Calculated properties

[DFT (LDA)] Hg2Ge (Fm-3m): ΔE_f = 0.18 eV atom⁻¹
[DFT-PBEsol] FeAg3 (Pm-3m) (remark: not the ground state; doubtful: it includes the strain energy of another functional's geometry): ΔE_f = 0.41 eV atom⁻¹
[DFT-PBEsol] GaScAl2O6 (Pmma), Pmma order with 33% unlike pairs: energy relative to the Imm2 ordering = -3.952 meV atom⁻¹
[DFT-PBEsol] MoRuSi (F-43m), on the lattice of MoCoSi: C44 = 113.6 GPa, Poisson's ratio ν_H in the Hill approximation = 0.393, polycrystalline P-wave velocity = 7.633 km/s, transverse elastic wave velocity in the polycrystal = 3.204 km/s, elastic-constant Debye temperature T_D = 449.9 K
[SevenNet-0 (machine-learned potential)] TaNbN2 (P-6): bulk modulus K = 285 GPa
[DFT-PBEsol] GeSi3O8 (Cmmm): atomic volume = 8.2 Å³/atom
[DFT-PBE] zinc-blende scandium mononitride: energy relative to the rock-salt phase = 303.8 meV atom⁻¹
[DFT-PBE] niobium metal (Nb), 12 GPa: mean density of states in a window of roughly ±0.2 eV centred on E_F = 1.443 states/eV per atom, average v_F = 5.857 10⁵ m/s